| Compound | Symmetry | Case | Method | Remark | ²⁹Si isotropic hf coupling (Axx + Ayy + Azz)/3 [MHz] | Axial component b of the ²⁹Si hyperfine tensor (A∥ = a + 2b) [MHz] |
|---|---|---|---|---|---|---|
| diamond cubic Si | Fd-3m | Au on Si's site next to interstitial O, charge 0, spin 1/2, about Cs symmetry, nucleus: Si with 4 Si at 2.36 Å, 3.83 Å from the atom with the most spin, mean of 2 alike | r2SCAN on HSE06 geometries | the isotropic part lacks core polarization | -26.2 | -4.49 |